According to LDA on r²SCAN+rVV10 geometries, a shorted capacitor of monoclinic (P21/c) Hf0.5Zr0.5O2 (001) between Si-ended CoSi2(001) electrodes (8 cation planes thick, ordered alloy, clamped to the polar phase's lattice, twofold axis a along the polar phase's long axis, fluorite-type CoSi2 strained to fit the film, abrupt single-domain model) (remark: not checked against measurements; the electrode is strained by up to 5.1%) has an absolute value of the out-of-plane field E_z in the film of 0.0 MV/cm.